Simulation summary

Q: What does HSE06 on r2SCAN geometries give for an In atom (bonded to 5 O and 1 H; to 6 O without the defect; 2.01 Å from the defect) at interstitial H (charge -1; as H on metal; nearest metals Zn at 1.8 Å, In at 2.0 Å, In at 2.4 Å, Ga at 2.7 Å and Ga at 2.7 Å) in a-InGaZnO4 model prepared by cooling at 3 K/ps (remark: such values missed their lab check, which had only other elements; a learned potential made the glass; usually not the lowest form at this charge)?
A: The ¹¹⁵In C_Q is -219 MHz.